We ran DFT (r2SCAN) on Cl_O in low-density a-InGaZnO4 (5.24 g/cm³) (charge -1, as a chloride ion, with two electrons trapped near it, with Cl bonded to Ga at 2.24 Å, In at 2.77 Å) (remark: a learned potential made the glass; in a larger cell the conduction band may take its electrons) and found that its harmonic wavenumber of the highest localised defect vibration (host immobilised) is 330 1/cm and its Bader charge of that Cl is -0.68 e. We ran ωB97M-V//ωB97X-D3(BJ) on gaseous CF3CHFCF3 (name: 1,1,1,2,3,3,3-heptafluoropropane) and found that its contribution of C 2p atomic orbitals to the molecular orbital holding the excess electron in the highly stretched anion is 57 %, its contribution of F 2p atomic orbitals to the molecular orbital holding the excess electron in the highly stretched anion is 36 % and its root-mean-square radius of the extra electron's orbital in the much stretched anion is 1.6 Å. We ran scalar-relativistic PBE0 on a free pair of neutral phosphorus and niobium atoms (lowest electronic state obtained, classical binary collision, repulsive part of the potential only, energy in the centre-of-mass frame) (remark: not checked against measurements) and found that its diffusion cross-section Q⁽¹⁾ at E = 100 eV is 3.84 Å², its diffusion cross-section Q⁽¹⁾ at E = 300 eV is 2.32 Å², its diffusion cross-section Q⁽¹⁾ at E = 1000 eV is 1.13 Å² and its diffusion cross-section Q⁽¹⁾ at E = 3000 eV is 0.541 Å². When t-Hf0.5Zr0.5O2:Al (P42/nmc) with 6.25% Al on the cation sublattice and 1.56% charge-compensating V_O on the O sublattice (polar-phase (111) in-plane lattice, ε_∥ = +3%, this phase in its lowest-energy epitaxial orientation, single quasirandom Hf15Zr15Al2O63 supercell) is calculated with DFT-LDA (remark: not checked against measurements; the tetragonal cell is distorted, and is tetragonal only on average), the shortest cell edge in the pseudocubic setting is 5.047 angstrom, the intermediate edge length of the pseudocubic cell is 5.054 angstrom and the longest pseudocubic lattice parameter is 5.167 angstrom.